Computed values

ZrPd$_{2}$Al$_{5}$, (100)-oriented film, about 10 Å thick (on the ordered crystal's own axes), with Ga for the outermost Al; DFT-r2SCAN; work function: 4.5 eV
Mg2HfZr3N6 (space group C2/m), (010) surface, 14.3 Å film; DFT-r2SCAN; work function: 2.8 eV
(100)-oriented Rb$_{2}$CaBr$_{4}$ surface (space group C2/m), 12.2 Å film; DFT-PBEsol; surface energy: 0.1 J/m²
(010)-oriented MgCoAs surface (space group Pnma), 7.9 Å film; DFT-r2SCAN; density of states within about 0.2 eV of the Fermi level: 0.626 states/eV per atom
CdSnAsSb (space group Cc); PET-MAD-S 1.6+D3(BJ) (machine-learned potential); lowest optical phonon at the zone centre (negative if imaginary): 39.32 cm⁻¹
OsO$_{2}$Cl$_{2}$ (space group I4/mmm), freestanding sheet, 3 layers; HSE06+D3(BJ) (remark: doubtful); largest spin moment on one atom: 0.474 μB
Fr$_{3}$Cu$_{2}$AgSb$_{2}$ (space group C2/m); r2SCAN+SOC; hole mass (harmonic mean over directions): 0.839 m_e
KNa$_{2}$CrO$_{4}$ (space group I-42m); DFT-r2SCAN; net moment: 0.1 μB per atom
As$_{3}$Se$_{4}$ (space group R-3m), freestanding sheet, 1 layer; r2SCAN+D3(BJ); cleavage energy: 0.3 J/m²
Ta$_{8}$Zn (space group I4/mmm), neutral Ta-site vacancy (VTa) (next to 12 Ta and 2 Zn), 27-atom cell; DFT-HSE06; density of states within about 0.4 eV of the Fermi level: 0.828 states/eV per atom
TiTa2C2 (space group C2/c), B substituting for C, 1 in 12; DFT-r2SCAN; density of states within about 0.4 eV of the Fermi level: 0.476 states/eV per atom
(100)-oriented Ni$_{3}$Sn surface (space group I4/mmm), 5.6 Å film; r2SCAN+rVV10; surface energy: 2.1 J/m²
NdAlH$_{6}$ (space group R-3m); v2-sregTM; net moment: 0.4 μB per atom
CaSn2S5 (space group Pmmn), sheet, 3 layers; r2SCAN+rVV10; cleavage energy: 0.3 J/m²
TiFeSi (space group P-62m), neutral Fe-site vacancy (VFe), 27-atom cell; DFT-PBEsol; density of states within about 0.4 eV of the Fermi level: 0.725 states/eV per atom; net spin moment of the cell: 0.000 μB; largest spin moment on one atom: 0.000 μB
LaYAgCu (space group F-43m); WC (remark: doubtful: it includes the strain energy of another functional's geometry); energy of formation: -0.2 eV per atom
CsAcS$_{2}$ (space group R-3m), P incorporated on the S sublattice (PS), 1 in 14; r2SCAN+D3(BJ); net spin moment of the cell: 1 μB; largest spin moment on one atom: 0.660 μB
ZrNb$_{3}$V$_{8}$ (space group P3m1), Hf incorporated on the vanadium sublattice (Hf$_{V}$) (site 2 of 4), 1 in 24; SevenNet-0 (machine-learned potential); substitution energy: 0.6 eV
NbWSe$_{3}$Te (space group P3m1), Br incorporated on the Te sublattice (BrTe) (site 2 of 2), 1 in 6; DFT-r2SCAN (remark: doubtful: it includes the strain energy of another functional's geometry); substitution energy: 0.1 eV
Rb2PdP2 (space group Cmcm), neutral P-on-Pd antisite, 30-atom cell, from the pure elements; DFT-PBEsol; defect formation energy: 1.9 eV
(100)-oriented MgRh$_{2}$Zn$_{2}$ surface (space group P4/mbm), 3.4 Å film; DFT-HSE06 (remark: doubtful: it includes the strain energy of another functional's geometry); surface energy: 1.3 J/m²
(010)-oriented TaNbNi surface (space group Fddd), 8.4 Å film; DFT-r2SCAN; mean distance to the nearest neighbour: 2.545 Å; distance between the film's outermost nuclei: 7.051 Å; shortest distance between two atoms: 2.468 Å
WCr$_{4}$Al (space group F-43m), neutral W-site vacancy (VW), 24-atom cell, from the pure elements; SCAN+rVV10 (remark: doubtful: it includes the strain energy of another functional's geometry); defect formation energy: 5.1 eV
ordered Ga$_{0.6}$Al$_{0.4}$As$_{0.6}$P$_{0.2}$Sb$_{0.2}$ (space group C2); MACE-MPA-0+D3(BJ) (machine-learned potential); shear modulus (Hill average): 34.44 GPa; Young's modulus (Hill average): 89.81 GPa; highest zone-centre vibration of the computed cell: 406.8 cm⁻¹; energy of mixing from Ga3Al2P4Sb and Ga3Al2As4Sb in the Imm2 structure: 0.898 meV/atom; Poisson's ratio (Hill average): 0.304; Vickers hardness (empirical estimate): 5.200 GPa